Calculated properties

formula, system, method, remark, result
reaction GeF3(NH2)(g) + e⁻ → GeF2(NH2)⁺(g) + F⁻(g) + e⁻, -, B2GP-PLYP-D3(BJ)//ωB97X-D3(BJ), not checked against measurements, thermochemical reaction threshold ΔE(0 K) 10.46 eV
neutral Cu atom interacting with a neutral Rb atom in vacuum, "lowest electronic state found, relative to the separated-atom limit", scalar-relativistic PBE0, not checked against measurements, pair interaction energy at an interatomic distance of 0.6 Å 966.7 eV; pair interaction energy at an interatomic distance of 0.7 Å 547.7 eV; pair interaction energy at an interatomic distance of 0.8 Å 308.6 eV; pair interaction energy at an interatomic distance of 0.9 Å 182.0 eV; pair interaction energy at an interatomic distance of 1 Å 111.9 eV; pair interaction energy at an interatomic distance of 1.1 Å 70.78 eV
w-AlN:Ga with Ga at 8.33% of cation sites, "zero stress, one Al44Ga4N48 special quasirandom structure (SQS)", HSE06 hybrid DFT, the same calculation in r2SCAN+rVV10 missed its lab check, kt^2 6.2 %
atomic Cl adsorbed on bare α-Al2O3(0001), surface coverage 0.73 /nm², RPBE-D3//r2SCAN+rVV10, "not checked against measurements; the gap nearly closes, so it's sensitive to the cell and method", binding energy to the surface (negative if bound) -1.96 eV; E_ads (vs. ½ Cl2) -0.66 eV